Calculated properties

At the DFT-PBEsol level, HfN2W (#187) shows a heat of formation of -0.95 eV per atom.
According to DFT (LDA), CoAl (R-3m) has a heat of formation of -0.25 eV per atom. In experiments on CoAl (Pm-3m), the formation enthalpy is -0.564 eV/atom (298 K).
At the DFT-r2SCAN level, In6As5N (P31m) shows a heat of formation of -0.29 eV per atom.
According to SevenNet-l3i5 (machine-learned potential), N2WZr (#164) has a heat of formation of -0.73 eV per atom.
At the PBE+D3(BJ) level, silicon carbide (SiC) (#187) (remark: doubtful: it includes the strain energy of another functional's geometry) shows a heat of formation of 0.96 eV per atom. Experimentally, SiC (β, cubic, F-43m) has a formation enthalpy of -65.3 kJ/mol, or -0.338 eV/atom (298 K).
At the DFT-PBE level, Ti3GeO8 (Immm) shows a heat of formation of -2.66 eV per atom.
At the PBE+D3(BJ) level, ClFLi2 (#123) shows a heat of formation of -2.35 eV per atom.
According to vdW-DF, S3SeSnW (#156) has a heat of formation of -0.46 eV per atom.